sinoite (Si<sub>2</sub>N<sub>2</sub>O), substitutional chromium on the silicon site, net spin moment: 2 μB for charge 0, 3 μB for charge -1 by HISS (remark: this method missed its lab check) → (0/-1) thermodynamic transition level above the valence band edge 3.44 eV, (0/-1) thermodynamic transition level below the conduction band edge 3.99 eV
α-GeSe (space group Pnma, no. 62), substitutional gold on the germanium site by DD-RSH-CAM (remark: spin-orbit coupling matters here, and is left out; may be too deep; less sure for a partly filled d or f shell; this method missed its lab check) → (0/-1) thermodynamic transition level above the valence band edge 0.15 eV, (0/-1) thermodynamic transition level below the conduction band edge 1.16 eV
orthorhombic Si<sub>2</sub>CN<sub>4</sub> (space group Aea2, no. 41), substitutional vanadium on the silicon site by G0W0@r²SCAN + r²SCAN relaxation energies (remark: less sure for a partly filled d or f shell; the host's gap may be too narrow; not converged with the cell's size; not checked against measurements) → (+1/0) thermodynamic transition level above the valence band edge 2.17 eV
quartz-type GeO<sub>2</sub>, substitutional aluminum on the germanium site, spin magnetic moments of 2 and 1 μB in charge states +1 and 0, respectively, metastable in charge state 0 by DD-r²SCAN → (+1/0) thermodynamic transition level above the valence band edge 1.87 eV, (+1/0) thermodynamic transition level below the conduction band edge 5.95 eV
zircon-type HfSiO<sub>4</sub>, substitutional tantalum on the silicon site by DD-RSH-CAM (remark: spin-orbit coupling matters here, and is left out; less sure for a partly filled d or f shell; an unsure finite-size correction; the carriers may be the host's own; a charge may not be stable; this method missed its lab check) → (-4/-5) thermodynamic transition level above the valence band edge 8.25 eV, (-4/-5) thermodynamic transition level below the conduction band edge 0.65 eV
rhombohedral Bi<sub>2</sub>Se<sub>3</sub> (space group R-3m, no. 166), arsenic interstitial by HSE06 hybrid DFT (remark: a lower state may be missing; spin-orbit coupling matters here, and is left out; the guest may have taken a host atom's site; this method missed its lab check) → (+3/+1) thermodynamic transition level above the valence band edge 0.77 eV, (+3/+1) thermodynamic transition level below the conduction band edge 0.07 eV
anatase (TiO<sub>2</sub>), substitutional erbium on the titanium site by HSE06 hybrid DFT (remark: the carriers may be the host's own; a charge may not be stable; the host's gap is unsure; not checked against measurements; 4f levels left out) → (+3/+1) thermodynamic transition level above the valence band edge 0.64 eV, (+3/+1) thermodynamic transition level below the conduction band edge 3.03 eV
Si, defect pair of the nitrogen interstitial and substitutional bismuth, net spin moment: 1 μB for charge +1, 0 μB for charge 0 by DD-r²SCAN → (+1/0) thermodynamic transition level above the valence band edge 0.34 eV, (+1/0) thermodynamic transition level below the conduction band edge 0.81 eV
H_i (within the layer) in free-standing single-layer GaS by dielectric-dependent range-separated hybrid r²SCAN (remark: one charge is never the lowest in HSE06 (negative U); such values missed their lab check) → (+1/0) thermodynamic transition level above the valence band edge 2.63 eV, (+1/0) thermodynamic transition level below the conduction band edge 1.66 eV, ε(+1/0) vs. vacuum -4.70 eV, (0/-1) thermodynamic transition level above the valence band edge 2.21 eV, (0/-1) thermodynamic transition level below the conduction band edge 2.08 eV, ε(0/-1) vs. vacuum -5.13 eV
normal spinel MgAl<sub>2</sub>O<sub>4</sub>, substitutional silver on the magnesium site by DD-RSH-CAM (remark: less sure for a partly filled d or f shell; the host's gap may be too wide; this method missed its lab check) → (+2/+1) thermodynamic transition level above the valence band edge 1.71 eV, (+2/+1) thermodynamic transition level below the conduction band edge 7.53 eV, (+1/0) thermodynamic transition level above the valence band edge 2.29 eV, (+1/0) thermodynamic transition level below the conduction band edge 6.94 eV, (0/-1) thermodynamic transition level above the valence band edge 3.81 eV, (0/-1) thermodynamic transition level below the conduction band edge 5.42 eV
GaSb, substitutional potassium on the gallium site by r²SCAN+rVV10 with HSE06 band edges (remark: an unsure finite-size correction; spin-orbit coupling matters here, and is left out; a charge may not be stable; not converged with the cell's size) → (0/-1) thermodynamic transition level above the valence band edge 0.39 eV, (0/-1) thermodynamic transition level below the conduction band edge 0.49 eV
added Ir atom in a-GeS<sub>2</sub>, ground-state site in each structural model, averaged over models by PBEsol on r²SCAN geometries (remark: not checked against measurements; a learned potential made the glass; the guest binds to a flaw of the glass in some cells) → (+1/0) thermodynamic transition level above the valence band edge 0.35 eV, (0/-1) thermodynamic transition level above the valence band edge 0.49 eV
cubic Al<sub>4</sub>Sb<sub>3</sub>As (space group P-43m, no. 215), substitutional titanium on the aluminum site, alloy with an ordered atomic arrangement by DD-RSH-CAM (remark: spin-orbit coupling matters here, and is left out; less sure for a partly filled d or f shell; this method missed its lab check) → (0/-1) thermodynamic transition level above the valence band edge 0.93 eV, (0/-1) thermodynamic transition level below the conduction band edge 0.54 eV
GaP, substitutional niobium on the gallium site, global-minimum configuration found for each charge state by DD-r²SCAN (remark: not checked against measurements) → (+1/0) thermodynamic transition level above the valence band edge 0.50 eV, d(E<sub>T</sub> − E<sub>V</sub>)/dp, +1/0 level -5 meV/GPa, pressure coefficient of the depth of the (+1/0) charge transition level below the conduction band edge -12 meV/GPa
beta-Ga<sub>2</sub>O<sub>3</sub> (space group C2/m, no. 12), defect pair of substitutional silicon on the gallium site and substitutional beryllium on the gallium site, global-minimum configuration found for each charge state by HSE06 hybrid DFT (remark: its two charges lie on unlike sites or axes; not checked against measurements) → (+1/0) thermodynamic transition level above the valence band edge 0.84 eV, d(E<sub>T</sub> − E<sub>V</sub>)/dp, +1/0 level -11 meV/GPa, pressure coefficient of the depth of the (+1/0) charge transition level below the conduction band edge 58 meV/GPa
added W atom in a-Ta<sub>3</sub>N<sub>5</sub>, ground-state site in each structural model, averaged over models by r2SCAN meta-GGA (remark: not checked against measurements; a learned potential made the glass; charge or spin leaves the guest in some cells; an electronic state is unsure; a charge between them is left out, as it didn't stay on the guest) → (+6/+4) thermodynamic transition level above the valence band edge 1.25 eV